DFT results

compound & symmetry & method & result \\
\hline
GdMoO4Cl & C2/m & r2SCAN meta-GGA & electron mass (at 19° from a) 1.3 m_e; electron mass (along b) 1.6 m_e; electron mass (at 19° from the normal to the ab plane) 2.1 m_e \\
CsCmTe$_{4}$ & P4/nbm & r2SCAN+rVV10 & electron mass (in the ab plane) 0.55 m_e; electron mass (along c) 4.6 m_e \\
CdNaFrS$_{2}$ & I$\bar{4}$m2 & r2SCAN+rVV10 & electron mass (in the ab plane) 0.23 m_e; electron mass (along c) 0.26 m_e \\
GeO$_{2}$ & R32 & r2SCAN meta-GGA & electron mass (in the ab plane) 0.54 m_e; electron mass (along c) 0.41 m_e \\
KSb$_{3}$O$_{5}$ & P2$_{1}$/c & r2SCAN meta-GGA & electron mass (at 8° from [101]) 1.5 m_e; electron mass (along b) 2.5 m_e; electron mass (along [10−1]) 2.7 m_e \\
V$_{13}$BaO$_{18}$ & P1 & r2SCAN+U & electron mass (at 34° from the normal to the ab plane) 8.7 m_e; electron mass (at 25° from the normal to the bc plane) 22 m_e; electron mass (at 34° from c) 40 m_e \\
Pu$_{2}$OBr$_{8}$ & Immm & r2SCAN+rVV10 & electron mass (along a) 4.1 m_e \\
FeLi$_{4}$SiO$_{6}$ & C2 & r2SCAN+U & electron mass (along b) 8.1 m_e; electron mass (at 10° from [101]) 11 m_e; electron mass (at 9° from [10−1]) 14 m_e \\